DFT results

1. clean Ta(110), surface Ta atom (bonded to 10 Ta, and to O of the adsorbate; level with the adsorbate-free surface's top heavy atom; one of 2 alike) beside intact adsorbed acetic acid, adsorbed at an areal density of 0.81/nm²: r²SCAN on r²SCAN+rVV10 geometries (remark: at best metastable, as a reacted form is lower) Bader effective charge of tantalum in the ground state 0.24 e, net Bader charge of the core-ionized tantalum atom, core-hole charge included -0.45 e